At the revPBE+D3 level, a sheet of PbI2 shows a calculated Eg^dir of 2.976 eV.

According to LDA, a sheet of TiSe2 (two layers, parallel, Se over Ti) (remark: doubtful: the gap is so narrow that the bands may be crossed or inverted) has a calculated Eg^dir of 0.548 eV.